Calculated properties

crystal & space group & system & method & remark & result \\
\hline
SiSSe & - & Bi-on-Se substitution in a sheet, substituted fraction x = 1/12 & HSE06 & doubtful & E_vac − E_F 5.25 eV \\
hexagonal close-packed rhenium & - & (11-20)-oriented surface, 4.1 Å slab & r²SCAN & - & mean density of states in a window of roughly ±0.2 eV centred on E_F 1.044 states/eV per atom \\
cubic PbF2 (lead fluoride) & Fm-3m, no. 225 & Si-on-Pb substitution, substituted fraction x = 1/8 & LDA & doubtful: it includes the strain energy of another functional's geometry & substitutional energy 1.35 eV \\
Mg2PdZn & P4/mmm & (110) surface, 9.1 Å film & revPBE & - & mean density of states in a window of roughly ±0.2 eV centred on E_F 0.368 states/eV per atom \\
trigonal Ta6CN2 & P-31m, no. 162 & neutral missing N atom, simulation box of 27 atoms & PBE & - & average outward relaxation of the first-neighbor shell around the defect -0.005 Å; maximum host-atom displacement 0.030 Å \\
NaC & I41/acd & - & HSE06@PBE & - & calculated energy band gap 4.60 eV \\
rhombohedral BiSbSe2Te & R3m, no. 160 & free-standing 2D crystal, 3L & PBE+D3(BJ) & - & ionization potential 5.23 eV \\
orthorhombic In4Ni & Ccce, no. 68 & - & MACE-MPA-0 (machine-learned potential) & doubtful: the cell is unstable against strain in DFT & Voigt–Reuss–Hill shear modulus 10.89 GPa; Young's modulus E in the Hill approximation 29.99 GPa \\
krutaite (copper diselenide) & - & (001)-oriented surface, 12.0 Å slab & PET-OMat-S (machine-learned potential) & - & surface formation energy 0.14 J/m² \\
orthorhombic Fe2Mn & Fmmm, no. 69 & (001)-oriented surface, 18.1 Å slab & PBE & - & net magnetization 1.75 μB per atom \\
rhombohedral TaTiCN & R3m, no. 160 & (11-20)-oriented surface, 7.7 Å slab & BLYP & doubtful: it includes the strain energy of another functional's geometry & surface formation energy 2.60 J/m² \\
rhombohedral BaAlBTiO6 & R3, no. 146 & - & LDA & doubtful: it includes the strain energy of another functional's geometry & mixing enthalpy with respect to R-3 BaB2TiO6 and R-3 BaAl2TiO6 75.37 meV/atom \\
monoclinic ordered Sn0.3Ge0.7 & Cm, no. 8 & - & SevenNet-l3i5 (machine-learned potential) & - & heat of formation 0.03 eV per atom \\
trigonal Si3CGe2 & P3m1, no. 156 & - & PBE & doubtful: it includes the strain energy of another functional's geometry & heat of formation 0.36 eV per atom \\
monoclinic Ga2S3 & Cc & (010) surface, 6.6 Å film & PBEsol & doubtful: it includes the strain energy of another functional's geometry & surface formation energy 0.42 J/m² \\
trigonal Zn2Hg2S3Se & P3m1, no. 156 & Cd-on-Zn substitution (site 1 of 4), substituted fraction x = 1/12 & PET-OMat-S+D3(BJ) (machine-learned potential) & - & substitutional energy 0.10 eV \\